According to DFT (PBEsol), Ga2AsN (Cm) has an average volume per atom of 16.1 Å^3/atom. According to DFT (PBEsol), In₂Ga₃AlAs₆ (#8) has an average volume per atom of 24.4 Å^3/atom.